Simulation summary

Calculations on Si hopping along Si³⁺-O-Ge(for Si⁴⁺) at a Si(110)/SiO2 interface, model C (across 13: Si-O-Si 136°) at +3.2% strain with PET-MAD (a learned potential) yield a formation energy relative to the atom in crystalline Si of 2.89 eV and an energy change in the hop of -1.77 eV.

With r2SCAN (VASP, relaxed), we obtain for Sn for Si in plane 2 (site 4, with 1 Ni and 4 Si as neighbours) at a contact of amorphous Ni0.50Si0.50 on Si, sample 2 a segregation energy from the bulk of 0.113 eV, a shift of the electron barrier of -0.106 eV and a volume added by the dopant of 8.68 Å³.

Calculations on Sb migration in charge state +1 along the O-Si⁴⁺-O path at the Si(110)/SiO2 interface under +1.5% strain (model E, around site 25, Si-O-Si angles 157° and 138°) with PET-MAD (a learned potential) yield a formation energy relative to the atom in crystalline Si and a host with the same charge of 3.33 eV and an energy change in the hop of -0.108 eV.

Calculations on O hopping along Si⁰-Si¹⁺-O at a Si(001)/SiO2 interface, model A (entry 16: Si-Si 2.34 Å, Si-O-Si 139°) with r2SCAN (VASP, relaxed) yield a formation energy relative to the atom in crystalline Si of -0.376 eV and an energy change in the hop of 4.49 eV.

With a tunnelling model on HSE06 + SOC, we obtain for P_Si at the a-Ti0.50Si0.50/Si interface (wide sample 6, layer 1, site 5, nearest neighbors: 1 Ti, 4 Si) a log10 of the contact resistivity in Ω cm² of -9.06.

With PET-MAD (a learned potential), we obtain for C hopping along O-Sn(for Si⁴⁺)-NH(for O) at a Si(110)/SiO2 interface, model D (around 7: Si-O-Si 127° and 159°) an energy change in the hop of 2.87 eV and a migration barrier of 3.02 eV.

With the mean of r2SCAN and BEEF-vdW, we obtain for O/Ni/Cu/Ni(111) at +4.1% strain (remark: may be unconverged) a change in work function at 1/4 ML of 0.74 eV.

Calculations on As for Ge in the film (site 5, with 2 Ti, 2 Ge and 2 Si as neighbours) at a contact of amorphous Ti0.50(Si,Ge)0.50 on Si0.5Ge0.5, sample 11 with PET-MAD (a learned potential, unrelaxed) yield a segregation energy from the bulk of -0.487 eV.

Calculations on a Σ11(113) grain boundary in Cu with C in hole 1, in a 3-fold cell with r2SCAN yield an excess volume of 0.234 Å and a specific resistance of 0.4452 fΩ m².

With HSE06, we obtain for an elementary hydrogen diffusion step via P–Si⁴⁺–O around site 31 of the amorphous SiO2 network (model E, substitutional P at one O position, 120° and 120° Si–O–Si angles) a formation energy relative to the atom in crystalline Si of -2.96 eV, an energy change in the hop of 2.19 eV and a migration barrier of 2.36 eV.

With PET-MAD (a learned potential), we obtain for S hopping along Si⁴⁺-O-Si⁴⁺ in amorphous SiO2, model A (across 1: Si-O-Si 119°) an energy change in the hop of -0.0225 eV and a migration barrier of 0.732 eV.

Calculations on As hopping along Si¹⁺-O-Pb(for Si⁴⁺) at a Si(110)/SiO2 interface, model A (across 34: Si-O-Si 164°) at +0.7% strain with PET-MAD (a learned potential) yield a formation energy relative to the atom in crystalline Si of 2.59 eV and an energy change in the hop of -0.582 eV.

Calculations on the jump of Pt along the O-Si⁴⁺-O unit around site 18 (Si-O-Si bond angles of 137° and 153°) in Si(110)-SiO2 interface model G at a strain of -0.1% with r2SCAN (CP2K, relaxed) yield an energy change in the hop of 1.45 eV and a migration barrier of 2.76 eV.

With PET-MAD (a learned potential), we obtain for a Σ27(115) iridium grain boundary with interstitially co-segregated sulfur (position 1) and hydrogen (position 3) a segregation energy per defect of -1.46 eV, a boundary energy of 0.269 J/m² and an excess volume of 0.714 Å.

With HSE06 + SOC, we obtain for S_Si at the a-Ti0.33Si0.67/Si contact (sample 1, plane 1, site 1, neighbours: 2 Ti, 3 Si) a segregation energy from the bulk of -1.60 eV and a shift of the electron barrier of -0.262 eV.

With a tunnelling model on HSE06 + SOC, we obtain for an amorphous Ti0.50Si0.50 contact on Si (sample 15) with Ga in place of the Si atom at site 7 in the film (adjacent to 7 Ti and 1 Si) a log10 of the contact resistivity in Ω cm² of -8.69.

Calculations on adsorbed oxygen on a single-layer Fe skin on W(110) with PET-MAD (a learned potential) yield a O adsorption energy at 1/4 ML of -4.69 eV, a O adsorption energy from 1/4 to 1/2 ML of -4.18 eV, a O adsorption energy from 1/2 to 1 ML of -3.74 eV and a upright O vibration at 1/4 ML of 500 cm⁻¹.

With the mean of r2SCAN and BEEF-vdW, we obtain for oxygen on Al(111) a O adsorption energy at 1/4 ML of -4.46 eV, a O adsorption energy from 1/4 to 1/2 ML of -4.79 eV, a O adsorption energy from 1/2 to 1 ML of -5.11 eV, a change in work function at 1/4 ML of -0.07 eV, a upright O vibration at 1/4 ML of 373 cm⁻¹ and an energy of swapping the top two layers under oxygen of 0.00 eV/atom.

Calculations on a Σ11(113) grain boundary in iridium, modeled in a 3-fold cell with chlorine replacing the host atom at the small-volume site with PET-MAD (a learned potential) yield a segregation energy per defect of -0.0747 eV and an excess volume of 0.584 Å.

Calculations on (HO)3Si-OSiH3 with MP2 (Psi4) yield a Si-O bond energy of 6.487 eV and a reaction energy with a CF radical of -1.899 eV.

Calculations on Ga(NH2) insertion into H3Si-SiH3 with MP2 (PySCF) yield an insertion barrier of 134.76 kJ/mol and a reaction energy of -63.16 kJ/mol.

Calculations on a (20-21) grain boundary in Ru with O in hole 1 and O in hole 3 with r2SCAN yield a segregation energy per defect of -1.49 eV, a boundary energy of -0.973 J/m², an excess volume of 0.676 Å and a specific resistance of 0.8852 fΩ m².

With LDA (SIESTA, unrelaxed, basis: double-ζ polarised, transmission mesh ang: 130), we obtain for a Σ19(116) molybdenum grain boundary containing an interstitial oxygen impurity at site 1 a specific resistance of 0.8255 fΩ m².

Calculations on the Ru (10-13) grain boundary (structure 2) with vacancies at the loose and tight sites in a 3-fold supercell with PET-MAD (a learned potential) yield a segregation energy per defect of -0.282 eV, a boundary energy of 1.86 J/m² and an excess volume of 0.378 Å.

Calculations on the Li jump via O-Si⁴⁺-O (Si(001)/SiO2 interface, model B, around site 30, ∠Si-O-Si 153°/157°, ε = +1.0%, q = +1) with HSE06 (CP2K, on relaxed structures) yield an energy change in the hop of -0.153 eV and a migration barrier of 0.298 eV.

Calculations on Al substituting for Ge in plane 3 at the interface of amorphous Ti0.33(Si,Ge)0.67 on Si0.5Ge0.5 (site 4, with 1 Ti, 1 Ge and 3 Si neighbors, sample 4) with PET-MAD (a learned potential, unrelaxed) yield a segregation energy from the bulk of -0.182 eV.

Calculations on the Cu Σ13(320) GB (2× supercell) with co-segregated C (interstitial site 1 and the loose substitutional site) and S (interstitial site 3) with PET-MAD (a learned potential) yield a segregation energy per defect of -0.437 eV and an excess volume of 0.797 Å.

Calculations on the O-Si(IV)-O hopping route for germanium at the Si(110)/SiO2 boundary strained to -0.1% (structure A, around site #22, 142° and 128° Si-O-Si angles) with PET-MAD (a learned potential) yield a formation energy relative to the atom in crystalline Si of 3.62 eV and a migration barrier of 2.30 eV.

Calculations on In_Si at the a-Ti0.50Si0.50/Si contact (sample 9, plane 3, site 4, neighbours: 1 Ti, 4 Si) with r2SCAN (VASP, relaxed, force limit: 0.02, k points: 4, spin orbit: False) yield a segregation energy from the bulk of -1.54 eV, a shift of the electron barrier of 0.304 eV and a volume added by the dopant of 10.4 Å³.

Calculations on oxygen on a monolayer of W on Ru on W(110) at -1.3% strain with PET-MAD (a learned potential) yield a O adsorption energy at 1/4 ML of -6.04 eV, a O adsorption energy from 1/4 to 1/2 ML of -5.06 eV, a O adsorption energy from 1/2 to 1 ML of -4.47 eV and a upright O vibration at 1/4 ML of 512 cm⁻¹.

Calculations on AlF insertion into H3Si-OCH3 with OrbMol (a learned potential, on PBE0 structures) yield a binding energy of the complex of 32.36 kJ/mol, an insertion barrier of 54.66 kJ/mol and a reaction energy of -94.92 kJ/mol.

Calculations on adsorbed oxygen on a single-layer Pb skin on Ac(111) with PET-MAD (a learned potential) yield a O adsorption energy at 1/4 ML of -7.35 eV, a O adsorption energy from 1/4 to 1/2 ML of -6.66 eV, a O adsorption energy from 1/2 to 1 ML of 1.84 eV and a upright O vibration at 1/4 ML of 301 cm⁻¹.